First-principles data

Formula; Space group; Case; Method; Computed band gap [eV]; measured
Ti4VCN4; Immm; (001) surface, 14.9 Å film; PBE; 0.00; -
orthorhombic Sb2Se3; -; ultrathin sheet, 1-layer slab; HSE06@PBE; 1.27; bulk Sb2Se3 (Pnma): band gap = 1.2 eV (300 K)
Mo3NbS3Se5; #6; -; LDA+SOC; 0.00; -
AsIn3PSb; #44; (100) slab, film thickness 8.6 Å; HSE06; 1.40; -